Calculated properties

Pb2NbO2(SeO3)2Cl (P21) (on the r2SCAN structure) was studied in CAM-B3LYP, where its calculated least direct gap equals 6.80 eV.